Calculated properties

| Compound | Space group | System | Functional | Remark | Result |
|---|---|---|---|---|---|
| 1T-zirconium diselenide | P-3m1 | - | optB86b-vdW | - | energy barrier for interlayer sliding 3.37 meV Å⁻²; sliding barrier ΔE<sub>slide</sub> (larger value if there are two inequivalent gaps) 3.37 meV Å⁻² |
| MgZnAs2 | P21/c | - | HSE | - | theoretical minimum direct band gap 1.51 eV; theoretical band gap including spin-orbit coupling 0.98 eV |
| Ag<sub>2</sub>BiCl<sub>2</sub>F<sub>3</sub> | P-1 | V<sub>Ag</sub> defect | the study of a defect (r²SCAN, against HSE06's band edges, with one trapped carrier's self-interaction removed) | - | energy of formation of the defect with the Fermi energy at the gap centre, in the growth limit that favours it 0.20 eV |
| Rh<sub>3</sub>Y<sub>4</sub> | I-43d | - | revTPSS | - | volume per atom 22 A^3/atom |
| GeHf<sub>2</sub>SiZn<sub>2</sub>(120) | Pmn2<sub>1</sub> | slab: large | r²SCAN | - | H adsorption energy (r2SCAN) -0.34 eV |
| BiCeOS<sub>2</sub> | P4/nmm | - | r²SCAN+rVV10 | - | volume per atom 22 A^3/atom |
| orthorhombic lanthanum ferrite(120) | - | - | r²SCAN+U+rVV10 | - | surface energy σ 1.6 J/m2 |
| LaY2S4 | Cmcm | (001) surface | r²SCAN | on the LaS side of (001), nearest to La | E<sub>a</sub>(H<sub>2</sub>* dissociation, r2SCAN) 0.70 eV; dissociative adsorption barrier of gas-phase H<sub>2</sub> (r2SCAN) 0.55 eV; final-state energy for H<sub>2</sub> dissociation onto adjacent sites (r2SCAN) -1.04 eV; r2SCAN transition-state energy for H<sub>2</sub> dissociation 0.55 eV |
| Zn4Ti3Ge3O16 | P1 | (1-10) surface | r²SCAN | - | surface energy σ 1.1 J/m2 |
| GaMo<sub>3</sub>Si<sub>5</sub>(010) | Fmm2 | - | RPBE | - | E<sub>ads</sub>(O) from RPBE -0.54 eV; E<sub>ads</sub>(C) from RPBE 1.93 eV; difference in energy of adsorption (C minus O) at the GGA-RPBE level 2.47 eV |
| Ag<sub>2</sub>GeHgTe<sub>4</sub> | I-42m | - | r²SCAN+rVV10 | - | theoretical band gap E<sub>g</sub> 0.0 eV |
| Au<sub>2</sub>C<sub>2</sub>Zr<sub>3</sub>(0001) | R-3m | - | r²SCAN | - | E<sub>ad</sub> (intact H<sub>2</sub>O, r2SCAN) -0.26 eV |